Computed values

Crystal & Symmetry & Theory & Calculated band gap [eV] \\
\hline
La$_{3}$AgIn$_{2}$S$_{8}$ & I$\bar{4}$2d, #122 & hybrid DFT (HSE06) & 3.05 \\
Mg$_{2}$BN$_{2}$Cl & R$\bar{3}$m, #166 & hybrid DFT (HSE06) & 4.36 \\